Computed values

At the DFT-PBEsol level, the polar Pca2₁ phase of ZrO2 with 3.12 cat.% Mg and compensating vacancies on 1.56% of O sites (film orientation (111), biaxial strain +2%, one Zr31MgO63 SQS, switching path: uniform, polar ↔ spacer layer swap) (remark: the same calculation in r2SCAN+rVV10 missed its lab check; real films switch at far lower fields) shows an ideal coercive field from the steepest point of the switching energy profile, forward of 6.4 MV/cm and an intrinsic coercive field from max. dE/dP along the path, backward switching of 5.3 MV/cm. At the DD-r2SCAN level, an As_N center in β-trisilicon tetranitride (P6_3/m, no. 176) (N sublattice position coordinated by 3 Si atoms, mean separation 1.73 Å, total spin magnetization 1 μB (charge state +1), 0 μB (charge state 0), metastable state of the 0 defect) (remark: one charge is never the lowest (negative U)) shows a mass-weighted displacement ΔQ between charge states +1 and 0 of 1.04 amu^½ Å and a maximum ionic displacement between the +1 and 0 charge states of 0.14 angstrom. According to B2GP-PLYP-D3(BJ)//ωB97X-D3(BJ), ion-pair production in the gas phase (e + GeH2Br2 → GeHBr2⁺ + H⁻ + e) (remark: not checked against measurements) has a minimum energy thermochemically required for the reaction at 0 K of 10.64 eV. At the PBE0-D3(BJ)//ωB97X-D3(BJ) level, gaseous AlMe2(iPr) (name: isopropyldimethylaluminium) (remark: not checked against measurements; the ion is at best metastable) shows an AEA of 0.12 eV and a vertical detachment energy of the anion of 0.81 eV. At the DFT-r2SCAN level, B solute at the Σ5(210)[001] STGB in fcc Rh (A = 0.81 nm² per solute) (remark: only its sign was checked against measurements; the host has moments that may be an artifact) shows a Rice-Wang change in work of separation per solute atom, solute left in its as-cleaved position (negative if embrittling) of 0.44 eV and a Δ(2γ_int), solute left at its as-cleaved site of 0.09 J m⁻². According to DLPNO-CCSD(T)/CBS//B3LYP-D4 plus ωB97M-V/SMD solvation, the aqueous cleavage of the Si-Ge bond of SiH(OH)2-GeH3 (a cluster model of SiGe) by F⁻ (3 further explicit waters, etchant at 1 mol/L, associative path) (remark: this method missed its lab check; the change with temperature is unreliable; ωB97M-V's barriers for Ge and SiGe are far above those from measured etch rates) has a lg(k/s⁻¹) per bond from Eyring theory at 80 °C and c(etchant) = 1 mol/L of 4.2. According to rev-vdW-DF2, the reaction 5/16 Mo3Si(s) + SiHCl3(g) → 3/16 Mo5Si3(s) + 3/4 SiCl4(g) + 1/2 H2(g) (remark: not checked against measurements) has an electronic reaction energy ΔEr of -0.18 eV, a reaction free energy ΔG(T = 200 °C, pi = 1 bar for each gas) of -0.26 eV, a reaction free energy ΔG(T = 300 °C, pi = 1 bar for each gas) of -0.27 eV and a reaction free energy ΔG(T = 400 °C, pi = 1 bar for each gas) of -0.28 eV. According to DFT-PBEsol, tetragonal (P42/nmc) HfO2 with Si on 3.12% of the cation sites and uncompensated vacancies on 3.12% of the O sites (stress-free, one quasi-random Hf31SiO62 cell) (remark: not checked against measurements) has a shortest pseudocubic lattice parameter of 5.033 angstrom, an intermediate pseudocubic lattice parameter of 5.035 angstrom and a longest edge of the pseudocubic cell of 5.139 angstrom. According to DFT-r2SCAN, a Ga atom (bonded to 4 O; 3.29 Å from the defect) at an O vacancy holding one H (charge -1; as H on metal; the missing O was bonded to 4 In; nearest metals In at 1.7 Å, In at 2.2 Å, In at 2.3 Å, In at 2.6 Å and In at 3.7 Å) in a-InGaZnO (In:Ga:Zn = 5:1:6) (remark: such values missed their lab check; a learned potential made the glass; it may ionize in a larger cell; metals trap two of the electrons, and in HSE06 such forms are almost never as stable as charge +1) has a C_Q(⁷¹Ga) of 13.8 MHz and an asymmetry ηQ of the quadrupole coupling tensor of 0.11. At the r2SCAN+rVV10 level, wurtzite-structure Zn0.67Mg0.33O with 2.08% cation-site occupancy by zirconium and 2.08% charge-compensating metal-site vacancies (fully relaxed, single Zn30Mg16ZrO48 SQS) (remark: not checked against measurements) shows an open-circuit longitudinal sound velocity along the c axis of 6.11 km s⁻¹. At the ωB97M-V//ωB97X-D3(BJ) level, gaseous Ru(CO)3(NMe3) (name: tricarbonyl(trimethylamine)ruthenium) shows a change in cation energy upon geometry optimization from the neutral structure of -1.02 eV and a ΔE_relax (anion, neutral geometry → anion geometry) of -0.21 eV. According to rev-vdW-DF2//r2SCAN+rVV10, the reaction Zr* + 4 F* + 4 HCOOH(g) → Zr vacancy + Zr(HCOO)4(g) + 4 HF(g) at a top Zr atom (originally bonded to already come out onto the surface, 6.4 Å from its site, and has 6 F) on fluorinated m-ZrO2(-111), F areal density 18.0 × 10¹⁴ cm⁻² (1.33 nm² supercell with the surface rebuilt) (remark: r2SCAN+rVV10 missed its lab check on which materials etch; the surface has many rebuilt forms, and lower ones may exist; the surface is metastable, as it has a lower form) has an overall reaction energy per atom removed of 3.05 eV. According to DFT-HSE06, the N_O-v_Al associate in sapphire (aluminum(III) oxide) (charge -3, spin 1/2, about C1 symmetry, nucleus: Al with 1 N at 1.83 Å and 5 O at 1.86 to 1.99 Å, 1.83 Å from the atom with the most spin) (remark: the isotropic part lacks core polarization) has a smallest-magnitude principal value of the ²⁷Al hyperfine tensor of -30.5 MHz, a principal ²⁷Al hyperfine coupling of second-largest magnitude of -35.4 MHz and a largest-magnitude principal value of the ²⁷Al hyperfine tensor of -35.7 MHz. According to ωB97M-V//ωB97X-D3(BJ), gaseous MoCp(allyl)(CO)⁻ (anion of: (allyl)(carbonyl)(cyclopentadienyl)molybdenum) has a ground-state multiplicity of 2. According to DD-r2SCAN, a Tc_Al center in wurtzite aluminium nitride (most favourable atomic arrangement for each defect charge) (remark: not checked against measurements) has a relaxation volume of the defect with charge 0 of 4.5 Å³, a formation energy sensitivity to equibiaxial tensile strain in the (001) plane for the defect with charge 0, ∂E_form/∂ε of -182 meV/% and a strain derivative of the defect formation energy under uniaxial tension along [100], charge state 0 of -65 meV/%. According to DFT-r2SCAN, (Be, Sn)-codoped w-GaN with Be on 25% and Sn on 25% of cation sites (fully relaxed, single Ga24Be12Sn12N48 SQS) (remark: not checked against measurements) has an a lattice parameter of 3.184 angstrom and a unit-cell edge c of 5.145 angstrom. According to rev-vdW-DF2, the reaction Ru(OH)* → Ru* + OH* on Ru/Si-terminated CsCl-type RuSi(110) (remark: this method missed its lab check; the surface itself rearranges) has an intrinsic activation energy of the surface step, from the adsorbed reactant of 0.80 eV. According to rev-vdW-DF2, HCl(ads) on PtSi(011) (b < a < c setting) with outermost Si layer has a ZPE change on adsorption of 0.02 eV, a net Bader charge of the adsorbate of -0.07 e, a Δφ on adsorption at 1.58 nm² per adsorbate of 0.20 eV and a harmonic ν_max of the adsorbate of 2523 cm^-1. At the transition-state theory on optB88-vdW//r2SCAN+rVV10 level, tricarbonyl(trimethylenemethane)ruthenium adsorbed on a full inhibitor layer of bis(dimethylamino)dimethylsilane (bound by SiMe2(NMe2)2 → SiC6H17N2* + ½ H2; 1.9 per nm²) on clean Ru(0001) (in-plane cell area 1.57 nm²) (remark: not checked against measurements; with estimated vibrations) shows a base-10 logarithm of the rate constant for desorption of the intact molecule in s⁻¹ at 150 °C of 11.4 and a base-10 logarithm of the rate constant for desorption of the intact molecule in s⁻¹ at 250 °C of 12.6. According to scalar-relativistic r2SCAN, a two-atom system of uncharged Ne and Cu in free space (lowest-energy spin-unrestricted solution found) has a ⟨S^2⟩ at 0.45 Å separation of 0.76, a ⟨S^2⟩ at 0.5 Å separation of 0.76, a ⟨S^2⟩ at 0.6 Å separation of 0.75, a ⟨S^2⟩ at 0.7 Å separation of 0.75, a ⟨S^2⟩ at 0.8 Å separation of 0.75 and a ⟨S^2⟩ at 0.9 Å separation of 0.75. According to r2SCAN+SOC, barium ruthenium phosphide (BaRu2P2) (I4/mmm, no. 139) (r2SCAN-optimized geometry) has a ballistic conductance per unit area across the (001) plane of 0.230 ×10¹⁵ S/m², a ballistic conductance per unit area across the (100) plane of 0.353 ×10¹⁵ S/m², a ballistic conductance per unit area across the (110) plane of 0.345 ×10¹⁵ S/m², a ballistic conductance per unit area across the (101) plane of 0.347 ×10¹⁵ S/m² and a ballistic conductance per unit area across the (111) plane of 0.340 ×10¹⁵ S/m². According to ωB97M-V//ωB97X-D3(BJ), the gas-phase dissociation Rh(thd)⁺ → Rh⁺ + thd (thd: 2,2,6,6-tetramethyl-3,5-heptanedionato) (remark: not checked against measurements; an atom's spin-orbit lowering may be too small) has a reaction energy for dissociation at 0 K of 3.83 eV. At the HSE06 ΔSCF on r2SCAN+rVV10 geometries level, an Al atom (in C9H23Al2O2; bonded to 2 O and 2 C) of the adsorbed product of the step O-SiMe3* + [AlMe2(OiPr)]2 → O-Al2Me3(OiPr)2* + SiMe4 (earlier: SiMe3(NMe2) binds at O-H and loses NMe2 as HNMe2) on hydroxylated α-cristobalite SiO2(101) (single silanols, 4.9 OH/nm²) (adsorption density 0.61 nm⁻²) (remark: not checked against measurements; the product may have lower forms) shows a core-level Al 2p3/2 binding-energy shift (relative to Al bonded to 2 O and 2 C in gaseous [AlMe2(OiPr)]2) of 0.22 eV. According to rev-vdW-DF2//r2SCAN+rVV10, the reaction Zn* + 2 F* + NMe3(g) → Zn vacancy + ZnF2(NMe3)(g) at a top Zn atom (originally bonded to 4 F and 1 O) on fluorinated wurtzite ZnO(10-10), with 11.9 F per nm² (1.34 nm² cell) (remark: not checked against measurements; the surface is metastable, as it has a lower form) has an overall reaction energy per atom removed of 1.26 eV.